Q: What does PET-MAD-S 1.6+D3(BJ) (machine-learned potential) give for HfZrTi2S4Se4 (C2/m) (at 4 GPa)?
A: The volume is 20.2 Å³ per atom.

Q: What does PBEsol give for AuBiTe (C2/c) (+2.4% biaxial strain in the (001) plane) (remark: doubtful: it relaxed to a cell whose proportions differ from the given one's by over 8%)?
A: The volume is 28.0 Å³ per atom.

Q: What does HSE06 give for NaAgZnSnS4 (I-4)?
A: The volume is 24.0 Å³ per atom.

Task: estimate the r2SCAN result for orthorhombic CaYCo2Ga (Imm2, no. 44).
Answer: volume 18.3 Å³ per atom